Within RPBE, atomic O adsorbed on TiN(111), with a full layer of NH in the places of the next N (coverage 1.08 per nm²) (remark: an idealized termination; a bond of the surface opens) is found to have a length of the shortest adsorbate-to-surface O-Ti bond of 1.66 Å.